- single bismuth adatom on suspended monolayer WS₂ (1H polytype) without defects, at the first-order saddle point of the penetration path: r²SCAN+rVV10 out-of-plane distance from the centre plane of the sheet 1.10 Å, Bader charge on the Bi atom 0.77 e, atomic moment of bismuth by Hirshfeld analysis 0.16 μ_B, total magnetic moment 1 μ_B, d_min(Bi–S) 2.42 Å, d_min(Bi–W) 2.64 Å
- CH₂CN adsorbed on the Al/Co termination of CoAl(110): RPBE//rev-vdW-DF2 (remark: the same calculation in rev-vdW-DF2 missed its lab check) ΔE_form with CH₄, NH₃ and H₂ gases as the energy reference 3.38 eV
- HCOOH adsorbed on bare C54-TiSi2(001), coverage 0.64 per nm², intact: rev-vdW-DF2 (remark: the thin slab distorts; the surface is metastable, as it has a lower form) closest bonding distance of adsorbate O to surface Ti 2.19 Å
- a-InGaZnO₄, O atom (neighbours Ga at 1.87 Å (which has 4 O), Ga at 1.90 Å (4 O), In at 2.13 Å (5 O); 2.42 Å from the defect) at an O vacancy (charge +2; the missing O was bonded to 3 In and 1 Ga; nearest metals In at 2.2 Å, Ga at 2.4 Å, In at 2.4 Å, In at 2.6 Å and Ga at 3.4 Å), broadening of 1 eV, energy axis shifted so the ZnO peak matches experiment: r²SCAN with a full core hole (remark: not checked against measurements; a learned potential made the glass) O K-edge XAS peak cross-section (1st of 3 peaks) 1.13 Mb, σ_abs at O K-edge peak 2 of 3 1.14 Mb, peak absorption cross section σ_peak at the oxygen K edge (3rd peak out of 3) 0.70 Mb
- the gas-phase reaction Ge(iBu)Cl3 → GeHCl3 + Me2C=CH2: ωB97M(2)//PBE0-D3(BJ) (remark: not checked against measurements) one-step enthalpic barrier at 298 K 308.2 kJ/mol
- methylated amorphous SiO2 (a model of SiOCH), with 2.8 Si-CH3 and 1.4 OH per nm², Co(CO)3(NO) adsorbed, 1.45 nm² cell: HSE06-D3(BJ)//r²SCAN+rVV10 (remark: not checked against measurements; its electronic state is in doubt; one patch of a glass that a learned potential made; the slab may have a lower form) energy of molecular adsorption, with negative values meaning bound -0.57 eV
- monoclinic gallium oxide, cobalt substitutional on gallium, charge +1, spin 1/2, on the Ga site with 6 O at a mean 2.00 Å, about Cs symmetry, nucleus: O with 1 Co at 1.87 Å and 2 Ga at 1.87 to 1.99 Å, 1.87 Å from the atom with the most spin, mean of 2 alike: r²SCAN on HSE06 geometries (remark: in a test radical the isotropic part was over 25% off the all-electron value) isotropic ¹⁷O hyperfine constant A_iso -5.09 MHz, anisotropic part b of the ¹⁷O hyperfine interaction (A∥ = a_iso + 2b) 7.05 MHz
- non-crystalline HfO₂ carrying 6.7 OH per nm² of surface, Cl atom (in ClOS; bonded to S; accepting an H bond from O) of reacted SOCl2 (split into ClO2S (with O from the slab, on Hf) and Cl (on Hf)), coverage = 0.84/nm2: PBEsol ΔSCF on r²SCAN+rVV10 geometries (remark: not checked against measurements; one small patch, and a learned potential made the glass; other products may be lower) Cl 2p3/2 binding energy minus that of Cl bonded to S in gaseous SOCl₂ -3.58 eV
- silicon–cadmium neutral-atom pair in isolation, lowest potential curve found, separated-atom asymptote set to zero: scalar-relativistic PBE0 (remark: not checked against measurements) interatomic potential at 0.2 Å 11869.3 eV, interatomic potential at 0.25 Å 7298.0 eV, interatomic potential at 0.3 Å 4840.7 eV, interatomic potential at 0.35 Å 3371.7 eV, interatomic potential at 0.4 Å 2376.1 eV, interatomic potential at 0.45 Å 1703.6 eV
- gas-phase dissociation CoCp(CO)(PH3) → Co(CO)(PH3) + Cp: B2GP-PLYP-D3(BJ)//ωB97X-D3(BJ) (remark: not checked against measurements; spin-contaminated) BDE at 0 K 3.73 eV
- the reaction NH3* + F* → NH2* + HF* on Mo/N-terminated β-Mo2N(001): RPBE//rev-vdW-DF2 (remark: not checked against measurements; the program warned about an electronic state) reaction energy for separately adsorbed reactants and products 1.29 eV
- 2H-molybdenum disulfide, nickel substitutional on molybdenum, best-case growth conditions for incorporation, μ_Ni = -0.71 eV and μ_Mo = -2.27 eV with the elemental standard states as zero: r²SCAN+rVV10 with HSE06 band edges (remark: the defect may not keep this charge in a larger cell; not checked against measurements) ΔEf(q = +2) with the Fermi energy at the VBM 3.74 eV, ΔEf(q = -3) with the Fermi energy at the VBM 6.90 eV